A nitrogen dopant on an oxygen site (N_O) in InLiO [P4/mmm, tetragonal] (site fraction 1/8) was studied in SevenNet-0 (machine-learned potential), where its substitutional energy equals 4.11 eV.
Within revPBE, a tin dopant on a bismuth site (Sn_Bi) in R-phase BiFeO₃ (site fraction 1/6) (remark: doubtful: it includes the strain energy of another functional's geometry) is found to have a substitutional energy of 0.20 eV.
Within PET-OMAD-S (machine-learned potential), a tellurium dopant on an antimony site (Te_Sb) (site 2 of 6) in In₂GaSb₃ [Pm, monoclinic] (site fraction 1/12) is found to have a substitutional energy of -0.39 eV.
Within PET-OMat-S (machine-learned potential), an iodine dopant on a tellurium site (I_Te) (site 3 of 7) in ordered MoSe₀.₂₅Te₁.₇₅ [P3m1, trigonal] (site fraction 1/21) (remark: doubtful: it includes the strain energy of another functional's geometry) is found to have a substitutional energy of 0.70 eV.
Within GGA-PBEsol, a sodium dopant on a potassium site (Na_K) in KO₄Br [I4₁/a, tetragonal] (site fraction 1/4) is found to have a substitutional energy of 0.65 eV.
Within GGA-PBEsol, Sb substituting for Se (site 2 of 2) in Mg2MnSe3 [C2/m] (1 in 18) is found to have a substitutional energy of 2.71 eV.
Within GGA-PBE, an antimony dopant on a sulfur site (Sb_S) in galena (PbS) [Fm3̄m, cubic] (site fraction 1/16) is found to have a substitutional energy of 2.04 eV.
A germanium dopant on an antimony site (Ge_Sb) (site 6 of 6) in In₂Ga₃AlSb₆ [P3m1, trigonal] (site fraction 1/18) was studied in DFT-LDA (remark: doubtful: it includes the strain energy of another functional's geometry), where its substitutional energy equals 0.62 eV.
Within GGA-PBEsol, K substituting for Sr in Sr2TiNbO6 [I4/m] (1 in 6) is found to have a substitutional energy of 1.61 eV.
A sulfur dopant on a nitrogen site (S_N) in Ga₂NP [P4̄m2, tetragonal] (site fraction 1/8) was studied in GGA-PBE (remark: doubtful: it includes the strain energy of another functional's geometry), where its substitutional energy equals -1.36 eV.
As substituting for Si (site 1 of 7) in GeSi7 [Pm] (1 in 28) was studied in LAK (remark: doubtful: it includes the strain energy of another functional's geometry), where its substitutional energy equals 0.75 eV.
A zinc dopant on a silver site (Zn_Ag) in Cs₂YAgCl₆ [Fm3̄m, cubic] (site fraction 1/4) was studied in PET-OMAD-S (machine-learned potential), where its substitutional energy equals 0.07 eV.
Within PBE+D3(BJ), a bismuth dopant on a tellurium site (Bi_Te) (next to 3 V) in WVS₂Te₂ [P3m1, trigonal] (site fraction 1/8) is found to have a substitutional energy of 0.82 eV.
Within GGA-PBE, Br substituting for Cl (next to 2 Ti) in a sheet of ZnTiO2Cl2 (1 in 8) is found to have a substitutional energy of 0.35 eV.
A hydrogen dopant on an oxygen site (H_O) in CaPd₃O₄ [Pm3̄n, cubic] (site fraction 1/16) was studied in GGA-PBEsol (remark: doubtful), where its substitutional energy equals 2.49 eV.
Cl substituting for Se in ZrTiS3Se [P3m1] (1 in 4) was studied in rev-vdW-DF2 (remark: doubtful), where its substitutional energy equals -0.95 eV.